compound  symmetry  case  method  calculated smallest valence-to-conduction band gap at the same k-point [eV]
NaBH4  P42/nmc  (001) surface, 14.5 Å film  LDA  5.923